With r²SCAN+rVV10, we obtain for Zr(NMe2)4 adsorbed on bare Cu2O(111) (adsorbed as the whole molecule, 0.81 per square nanometre) a shortest Zr-O bond length between adsorbate and surface of 2.10 Å, a shortest N-Cu bond length between adsorbate and surface of 1.91 Å, a largest Δr(Zr–N) upon adsorption of 0.353 Å, a largest Δr(C–N) upon adsorption of 0.035 Å and a largest Δr(C–H) upon adsorption of -0.011 Å.